Computed values

monoclinic FeCo2InGa3 in C2/m, #12 | HISS | computed electronic band gap: 0.00 eV
monoclinic zinc tungstate, uniaxially strained by +1.2% along [001] | evGW0@r²SCAN | computed electronic band gap: 4.92 eV
tetragonal La2Mn2O3Te2 in I4/mmm, #139, fixed La2Mn2O3Se2 cell | PBEsol+DMFT | computed electronic band gap: 2.42 eV
tetragonal Na2GeN2 in I4/mmm, #139, +0.75% equibiaxial strain in (100) | SOGGA | computed electronic band gap: 0.34 eV
bismuthinite (bismuth sulfide) in Pnma, #62, -0.75% equibiaxial strain in (100) | evGW0@r²SCAN | computed electronic band gap: 1.92 eV; vs measured: unstrained Bi2S3 (Pnma): band gap = 1.3 eV (direct)
rhombohedral sodium tin trichloride in R3c, #161 | vdW-DF | computed electronic band gap: 3.10 eV
monoclinic Cs2NaInI4 in P2/m, #10 | HSE | computed electronic band gap: 3.42 eV
rhombohedral magnesium cyanamide in R-3m, #166, uniaxially strained by +1% along [0001] | DD-r²SCANH | computed electronic band gap: 6.37 eV
hexagonal tungsten trisulfide in P6/mmm, #191 | r²SCAN | computed electronic band gap: 0.00 eV
rhombohedral BaSrPdZn in R3m, #160 | HSE | computed electronic band gap: 0.00 eV
LiCuHfBr6 in R3 | GGA-PBEsol | computed electronic band gap: 1.87 eV
C5N4 in R3c, at 0.5 GPa | HSE06+D3 | computed electronic band gap: 7.51 eV
trigonal Sc3YAl8 in P3m1, #156 | HSE | computed electronic band gap: 0.00 eV
cubic Mg3AsCl3 in Pm-3m, #221 | HSE | computed electronic band gap: 3.09 eV
orthorhombic Ta2WMoAs4 in Amm2, #38 | HSE | computed electronic band gap: 0.00 eV
BeZnSnSiP4 in I-4, on the lattice of BeCdSnSiP4 | HSE | computed electronic band gap: 1.64 eV